DFT results

formula & space group & system & functional & remark & defect formation enthalpy ΔH$_f$ [eV] \\
\hline
YNi$_4$Zn$_8$ & C2/m & $\mathrm{N_{i}}^{×}$ center, 26-atom cell, from the pure elements & MACE-MPA-0 (machine-learned potential) & - & 0.24 \\
Mg$_3$IrZn$_8$ & Cm & $\mathrm{v_{Zn}}^{×}$ center (site 2 of 4), 36-atom cell, from the pure elements & r²SCAN-L & doubtful: it includes the strain energy of another functional's geometry & 0.54 \\
NaLiPo & P4/nmm & $\mathrm{v_{Po}}^{×}$ center, 24-atom cell, from the pure elements & HSE06 & doubtful: it includes the strain energy of another functional's geometry & 3.70 \\
K$_2$LiAlH$_6$ & Fm$\bar{3}$m & $\mathrm{v_{K}}^{×}$ center, 40-atom cell, from the pure elements & PBEsol & - & 3.13 \\
Al$_4$AsSb$_3$ & I$\bar{4}$2m & $\mathrm{v_{As}}^{×}$ center, 32-atom cell, from the pure elements & r2SCAN & - & 4.30 \\
Au$_4$Ga$_3$Sn$_3$ & P3m1 & $\mathrm{v_{Au}}^{×}$ center (site 1 of 4), 40-atom cell, from the pure elements & MACE-MPA-0 (machine-learned potential) & - & 0.59 \\
CsRbLi2Se2 & P4mm & neutral Se vacancy (site 2 of 2), 48-atom cell, from the pure elements & r2SCAN & - & 5.01 \\
Ba$_3$Mg$_4$Zn$_4$ & I$\bar{4}$2m & $\mathrm{Mg_{Zn}}^{×}$ center, 33-atom cell, from the pure elements & r²SCAN+SOC & doubtful: it includes the strain energy of another functional's geometry & 0.37 \\
LaSc$_2$NO$_2$ & P$\bar{3}$m1 & $\mathrm{C_{i}}^{×}$ center, 54-atom cell, from the pure elements & r²SCAN+SOC & doubtful: it includes the strain energy of another functional's geometry & 3.87 \\
MgMoF5 & C2/c & neutral Mg vacancy, 28-atom cell, from the pure elements & r²SCAN-L & not the ground state; doubtful: it includes the strain energy of another functional's geometry & 5.33 \\
RbInP & C2/m & $\mathrm{v_{P}}^{×}$ center, 36-atom cell, from the pure elements & PBEsol & - & 1.82 \\
In$_8$As$_3$Sb$_5$ & R3m & $\mathrm{v_{Sb}}^{×}$ center (site 4 of 5), 48-atom cell, from the pure elements & PBEsol & doubtful & 1.90 \\
W$_2$Mo$_2$GeSi$_7$ & Cm & $\mathrm{v_{W}}^{×}$ center (next to 2 Ge and 8 Si), 36-atom cell, from the pure elements & HSE06 & doubtful: it includes the strain energy of another functional's geometry & 3.34 \\
Sc$_3$Cu$_4$Si$_4$ & C2/m & $\mathrm{v_{Si}}^{×}$ center (3-fold site), 33-atom cell, from the pure elements & LDA & doubtful: it includes the strain energy of another functional's geometry & 3.21 \\
BaZnGa & Pnma & neutral Ga vacancy, 24-atom cell, from the pure elements & rev-vdW-DF2 & doubtful: it includes the strain energy of another functional's geometry & 1.05 \\
MgCd$_2$HgTe$_4$ & P3m1 & $\mathrm{v_{Te}}^{×}$ center (next to 1 Hg and 3 Mg), 32-atom cell, from the pure elements & LDA & doubtful: it includes the strain energy of another functional's geometry & 2.57 \\